rev-vdW-DF2//r²SCAN+rVV10 gives the reaction O-[C3H9Si]* + Ru(EtCp)2 → O-Ru(EtCp)* + [C3H9Si]EtCp (Ru(EtCp)2 = bis(ethylcyclopentadienyl)ruthenium) at a full inhibitor layer of (dimethylamino)trimethylsilane (bound by SiMe3(NMe2) + H* → SiC3H9* + C2H7N; 3.1 per nm²) on hydroxylated monoclinic HfO2(-111), with 2.3 terminal OH and 2.3 bridging OH per nm² (1.31 nm² cell) (remark: not checked against measurements; from a constrained structure, not a true saddle) an apparent barrier (transition state vs. separated reactants) of 5.45 eV.

transition-state theory on r²SCAN+rVV10 gives bis(ethylbenzene)molybdenum adsorbed on a full inhibitor layer of aniline (bound by aniline → C6H6N* + ½ H2; 2.7 per nm²), less one molecule per cell, on bare W(110) (1.48 nm² cell) (remark: not checked against measurements; a structure isn't fully relaxed; crowded by its periodic images; with estimated vibrations) an activation energy for molecular desorption from the Arrhenius equation at 250 °C of 0.95 eV, a log10 of the prefactor of molecular desorption in s⁻¹ at 250 °C of 18.4, a log10 of the first-order rate constant for molecular desorption in s⁻¹ at 150 °C of 7.1, a log10 of the first-order rate constant for molecular desorption in s⁻¹ at 250 °C of 9.3 and a log10 of the first-order rate constant for molecular desorption in s⁻¹ at 350 °C of 10.8.

HSE06-D3(BJ)//r²SCAN+rVV10 predicts that the reaction O-[C3H9Si]* + MoCl5 → O-MoCl4* + [C3H9Si]Cl at a full inhibitor layer of (dimethylamino)trimethylsilane (bound by SiMe3(NMe2) + H* → SiC3H9* + C2H7N; 2.5 per nm²) on hydroxylated α-cristobalite SiO2(101) (4.9 single silanols/nm²) (surface cell area 1.63 nm²) (remark: not checked against measurements) has a reaction energy from the separated reactants to the adsorbed products of 0.05 eV and an energy of the separated products relative to the separated reactants of -0.20 eV.

optB88-vdW//r²SCAN+rVV10 predicts that the reaction [C3H4F3S]* + HfCl4 → Cl* + [C3H4F3S]HfCl3 at a full inhibitor layer of CF3C2H4SH (bound by CF3C2H4SH → C3H4SF3* + ½ H2; 5.7 per nm²), less one molecule per cell, on clean (0001) facet of Ru (surface cell area 1.57 nm²) (remark: not checked against measurements; from a constrained structure, not a true saddle; the products lie above the transition state; the reference layer relaxed to a lower form; the top may be a constrained point on the way into the layer) has an apparent barrier (transition state vs. separated reactants) of 0.14 eV.